Q: What does DD-PBE0 on HSE06 geometries give for a Nb<sub>Hf</sub>-Sn<sub>Hf</sub> pair in monoclinic HfO<sub>2</sub> (charge -2, spin 1/2, about C1 symmetry, nucleus: Hf with 7 O at 2.05 to 2.23 Å, 3.39 Å from the atom with the most spin) (remark: hardly checked against measurements for such a metal; the isotropic part lacks core polarization)?
A: The isotropic ¹⁷⁷Hf hyperfine coupling a is 15.9 MHz and the axial ¹⁷⁷Hf hyperfine coupling b (A∥ = a + 2b) is 0.34 MHz.